Computed values

1. clean W(110) surface, reaction WCl5 → WCl4* + Cl* at a full inhibitor layer of butanethiol (bound by BuSH → C4H9* + S* + ½ H2; 2.7 per nm²), A = 1.48 nm² per cell: optB88-vdW//r2SCAN+rVV10 (remark: not checked against measurements; the inhibitors move aside, over an unknown barrier; the top may be a constrained point on the way into the layer) transition-state energy (relative to the separated reactants) -1.20 eV